Formula	System	Functional	Remark	Oxygen-17 quadrupolar coupling C_Q [MHz]	EFG asymmetry parameter η
amorphous form of InGaZnO$_{4}$	O atom (neighbours Ga at 1.88 Å (which has 4 O), Zn at 1.94 Å (4 O), In at 2.09 Å (4 O), Zn at 2.44 Å (5 O); 3.27 Å from the defect) at interstitial H (charge -1; as H on metal; nearest metals In at 1.8 Å, In at 2.0 Å, Ga at 2.7 Å, Zn at 2.7 Å and Zn at 3.0 Å)	r2SCAN	such values missed their lab check; a learned potential made the glass; usually not the lowest form at this charge; includes a lasting rearrangement of the glass	4.74	0.13